CdZn₃O₄ (cadmium zinc oxide) (space group P3m1, No. 156), neutral V_O (site 3 of 8), 48-atom cell, from the pure elements; r2SCAN+D3(BJ); ΔEf 4.3 eV
ZrNbC₂ (zirconium niobium carbide) (space group R3̄m, No. 166); DFT-r2SCAN; density of states N(E) averaged over approximately EF ± 0.4 eV 0.297 states/eV per atom